compound	symmetry	case	functional	result
Cu2CdSnSe3S	Cm, No. 8	-	Boltzmann equation in r2SCAN	share of the lattice thermal conductivity that is tunnelling between modes at 300 K by the Boltzmann equation in r2SCAN 1.99 %; mean width of the phonons, as a share of their frequency, at 300 K by the Boltzmann equation in r2SCAN 3.99 %
sodium bismuth sulfide NaBi3S5	C2/m, No. 12	-	a learned potential, on a structure that the potential relaxed and DFT didn't	volume by a learned potential, on a structure that it relaxed and DFT didn't 25.80 Å³ per atom; formation energy by a learned potential, on a structure that it relaxed and DFT didn't -0.481 eV per atom; energy above rivals by a learned potential, on a structure that it relaxed and DFT didn't 36 meV per atom
SrWSiN4	P1, No. 1	-	DFT (r2SCAN)	magnetic moment 0.00 μB/atom
orthorhombic gadolinium aluminate	-	temperature: 300	Boltzmann equation in the hybrid HSE06	mean width of the phonons, as a share of their frequency, at 300 K by the Boltzmann equation in HSE06 1.79 %; share of the lattice thermal conductivity that is tunnelling between modes at 300 K by the Boltzmann equation in HSE06 6.47 %